{"compound": "C12H12Cl4N2O4", "space_group": "C2/c, No. 15", "method": "r²SCAN+rVV10", "mean atomic volume [A^3/atom]": 10.5}
{"compound": "C17H13ClO2", "space_group": "P2_1, No. 4", "method": "r²SCAN+rVV10", "mean atomic volume [A^3/atom]": 9.9}